[RPBE//rev-vdW-DF2] cyclo[CH(O)CHCHCHCH]* → CHCHCHCHCHO* on Pt(111): ETS − EIS, with the adsorbed reactant as initial state = 0.86 eV
[PBEsol on HSE06 geometries] β-carborundum, boron–vacancy complex (BC–VC), 3C polytype, charge 0, spin 1/2, about Cs symmetry, nucleus: C with 4 Si at 1.86 to 1.89 Å, 3.56 Å from the atom with the most spin, mean of 2 alike (remark: not a gapped ground state in this method): isotropic ¹³C hyperfine coupling constant = 9.06 MHz, dipolar ¹³C hyperfine coupling constant T (A∥ = a_iso + 2T) = 1.52 MHz, N↑ − N↓ in the atom's Voronoi cell = 0.016 electrons